| compound | symmetry | system | method | remark | result |
|---|---|---|---|---|---|
| reaction SiH3CH3* → CH3* + SiH3* on Si-terminated PtSi(011) (axes b < a < c) precovered with 3.8 CH3 per nm² | - | cell cross-section 1.58 nm^2 | r2SCAN+rVV10//rev-vdW-DF2 | the same calculation in rev-vdW-DF2 missed its lab check on clean surfaces' barriers | energy barrier for the surface reaction from the adsorbed initial state 1.24 eV; reverse activation energy relative to the separately adsorbed products 2.76 eV; transition-state energy relative to the gas-phase reactant 0.90 eV |
| amorphous indium gallium zinc oxide (In:Ga:Zn = 2:1:2 in atomic ratio) with interstitial oxygen | - | - | r2SCAN | a learned potential made the glass; not checked against measurements; it may sooner change its charge at some sites; a lower hop is often missed | standard deviation over sites of the lowest single-hop barrier (charge -2, the spare oxide ion moves on) 0.24 eV |
| W_6 on clean GaN(10$\bar{1}$0) | - | most stable configuration found, no reaction with the surface | rev-vdW-DF2 | the same calculation in r2SCAN+rVV10 missed its lab check; the intact adatom is only metastable; a larger cell may hold a lower, longer shape; rests on an intact structure that is metastable against reacting with the surface | energy required to detach a single atom from the cluster onto the bare surface as an isolated adatom 2.27 eV |
| a Si dangling bond (backed by two O and one Ge) near the interface of SiO2 on Ge(001) | - | 1.1 Å into the amorphous SiO2 from interface 2, total charge 0, reaction: Si• + HF → Si-F + H | r2SCAN+rVV10 | one path at one site in one model; not checked against measurements | ΔE$_{rxn}$ (separated reactants → separated products) -0.63 eV |
| h-BN | - | Al–C complex ($\mathrm{Al_{B}}$–$\mathrm{C_{B}}$), charge state -1, C1 symmetry, experimental lattice parameters | HSE06 | the defect's name may not fit its relaxed structure | defect bond length d_C-N (shortest) 1.308 Å |
| HfN | Fm-3m | Mg migration by the vacancy mechanism, on Hf's site, paired with a vacancy of Hf | RPBE on r2SCAN geometries | not checked against measurements; activation energies built on it missed their lab check | activation energy for migration in three dimensions 4.10 eV; peak energy of the highest impurity–vacancy exchange step, measured from the most strongly bound impurity–vacancy pair 2.22 eV |
| reaction Al(C2H5)(Cp)* → Al(C2H5)* + (Cp)* on Al/Cu-terminated θ-CuAl2(101) | - | - | optB88-vdW//rev-vdW-DF2 | the same calculation in rev-vdW-DF2 missed its lab check | energy barrier for the surface reaction from the adsorbed initial state 0.22 eV |
| parallel-stacked CdI$_{2}$-type ZnBr$_{2}$-on-SnSe$_{2}$ bilayer, AbC BcA | - | stacking sequence read from the bottom up, capital letters denote anions, lattice-matched by strain | rev-vdW-DF2 with spin-orbit coupling | not checked against measurements | zone-center VBM energy with the top-side vacuum level set to zero -5.886 eV; VBM weight on layer 1 from the bottom 100 %; VBM weight on layer 2 from the bottom 0.00 %; E$_{CBM}$(M) − E$_{vac}$ (top side) -5.327 eV; layer-resolved CBM weight (layer 1, numbered bottom to top) 98 %; layer-resolved CBM weight (layer 2, numbered bottom to top) 2 % |
| amorphous SiO$_{2}$ with a surface OH density of 4.1 nm⁻² | - | band of the O-C stretch of CH3 bonded to O (the 2nd highest in wavenumber of 3 such; one mode per cell) at the reacting site before the step O-H* + O-Hf(OMe)3* → (O)2Hf(OMe)2* + MeOH (earlier: Hf(OMe)4 monomer binds at O-H and loses OMe as MeOH), supercell cross-section 1.5 nm² | PBEsol | such values missed their lab check in r2SCAN+rVV10; one small patch, and a learned potential made the glass | ω$_{harm}$ 1159 cm^-1 |
| MoSi$_{2}$ | No. 139 | vacant Mo site | PBEsol + transition-state theory with r2SCAN vibrations | the same calculation in r2SCAN missed its lab check on diffusion in compounds; a lower path may exist; uses lower magnetic states in which it wasn't relaxed; an unusually large prefactor, for which the harmonic approximation is untested | log10 D$_{d}$ ∥ c (defect diffusivity in cm²/s, T = 300 °C) -61.1 |
| gaseous VCl3(NiPr2) | - | name: trichloro(diisopropylamido)vanadium | PBE0-D3(BJ)//ωB97X-D3(BJ) | not checked against measurements; the double hybrid and the other functionals disagree; the ion is at best metastable | adiabatic ionization energy 8.05 eV |
| amorphous phase of InGaZnO$_{4}$ (3 K/ps quench) | - | H atom (neighbours Ga at 1.61 Å (which has 3 O), In at 2.02 Å (4 O); nearest O at 2.40 and 2.51 Å) at an O vacancy with one H 4.1 Å away (charge 0; as H on metal; the missing O was bonded to 1 In, 1 Ga and 1 Zn; the metals nearest to the vacant site are In at 2.2 Å, Zn at 2.3 Å, In at 2.5 Å, Zn at 2.5 Å and Zn at 3.2 Å) | LAK on r2SCAN geometries | a learned potential made the glass; the structure isn't a minimum in HSE06; it may ionize in a larger cell; this form is never the stable one in HSE06 | atomic s spin population ρ$_{s}$ in the PAW sphere 0.003 electrons |